| crystal | system | method | remark | result |
|---|---|---|---|---|
| Si(100)-(2×1), with one H on each dimer atom | reaction Si-H* + Al2Me6 → Si-Al2Me5* + CH4 (ligand exchange on a hydrogen-ended surface), 1.18 nm² cell | rev-vdW-DF2//r2SCAN+rVV10 | not checked against measurements | activation barrier (from the adsorbed state) 1.56 eV; transition-state energy (relative to the separated reactants) 1.04 eV; reverse barrier (from the adsorbed products) 2.10 eV; overall barrier (largest rise from any state to a later one, desorption included) 1.56 eV |
| NH2NH adsorbed on Ru(0001) precovered with 1.3 hfac per nm² | 1.59 nm² cell, hfac: hexafluoroacetylacetonate | rev-vdW-DF2 | - | shortest bond from adsorbate N to surface Ru 2.13 Å; N-H bond length within the adsorbate 1.03 Å; N-N bond length within the adsorbate 1.45 Å |
| amorphous GaZnO_x (Ga/Zn = 5/1) | Ga atom (with a share of the trapped electrons; neighbours O at 1.92, 1.95 and 1.96 Å; nearest metal Zn at 2.43 Å; 3.13 Å from the defect) at interstitial H (charge -1; as a hydroxyl; nearest metals Ga at 2.3 Å, Ga at 2.4 Å, Ga at 2.6 Å, Zn at 2.7 Å and Ga at 3.1 Å) | DFT (r2SCAN) | not checked against measurements; a learned potential made the glass; metals trap two of the electrons; without the cell's charged background, about 0.2 eV higher per unit of positive charge; with the core hole its sign may differ | initial-state Ga 1s binding-energy shift (relative to its element's mean in the defect-free film) -0.16 eV; initial-state Ga 1s binding-energy shift (relative to the same atom without the defect) -0.49 eV |
| the reaction RhCl3* → RhCl2* + Cl* on Si-terminated MnP-type RhSi(011) (axes b < a < c) precovered with 8.2 I per nm² | 1.58 nm² cell | optB88-vdW//rev-vdW-DF2 | the same calculation in rev-vdW-DF2 missed its lab check on clean surfaces' barriers; the layer rearranges into a higher form than its reference, and a lower one may exist; the saddle has no imaginary mode on a rigid slab | activation barrier from the adsorbed reactant 0.67 eV |
| Ti on Si's site near the interface of pseudomorphic Si0.75Ge0.25 on Si(001) | 2.1 Å into the Si0.75Ge0.25 from interface 1, at a site bonded to 4 Si | DFT (r2SCAN) | one site in one model | effective correlation energy U (charge 0) 1.20 eV |
| α-cristobalite SiO2(101) slab bearing 4.9 single silanols (≡Si-OH) per square nanometer of surface | band of the O-H stretch of weakly hydrogen-bonded OH bonded to Si (3 modes per cell) at the reacting site before the step O-HfBr3* + H2O → O-HfBr2(OH)* + HBr (earlier: HfBr4 binds at O-H and loses Br as HBr), 1.6 nm² cell | r2SCAN+rVV10 | such values missed their lab check in r2SCAN+rVV10 | harmonic wavenumber of the band's lowest mode 3755 cm-1; harmonic wavenumber of the band's highest mode 3779 cm-1; harmonic wavenumber (as seen by a field normal to the surface) 3757 cm-1; harmonic wavenumber (as seen by a field parallel to the surface) 3764 cm-1 |
| (-111) face of β-ZrF4 | ligand transfer F* + Zn(CH3)2 → CH3* + ZnF(CH3), which hands CH3 to a top Zr atom (originally bonded to 6 F), 1.80 nm² cell | ωB97M-V//r2SCAN+rVV10 | r2SCAN+rVV10 missed its lab check on barriers | activation barrier (from the adsorbed state) 0.71 eV; transition-state energy (relative to the separated reactants) 0.18 eV; reverse barrier (from the adsorbed products) 0.09 eV; overall barrier (largest rise from any state to a later one, desorption included) 1.87 eV |
| amorphous InZnO_x (In/Zn = 5/1) | In atom (bonded to 5 O; 3.66 Å from the defect) at an O vacancy (charge +2; the missing O was bonded to 3 In; nearest metals In at 2.3 Å, In at 2.5 Å, In at 2.8 Å, In at 3.2 Å and In at 3.2 Å) | HSE06 on r2SCAN geometries | such values missed their lab check, which had only other elements; a learned potential made the glass | quadrupole coupling C_Q of ¹¹⁵In 231 MHz |